Computed values

Mn₂Ge (P6₃/mmc, no. 194), +0.75% biaxial strain in the (0001) plane | CHGNet 0.3.0 (machine-learned potential) | E(ε) − E(0) 1.087 meV per atom | average in-plane stress (σxx + σyy)/2 (tensile > 0) 1.643 GPa
ZrRuSi (P6̄2m, no. 189), +3.6% shear strain between [1-100] and [0001] | PET-OMAD-S (machine-learned potential) | E(ε) − E(0) 7.356 meV per atom | shear stress component 4.198 GPa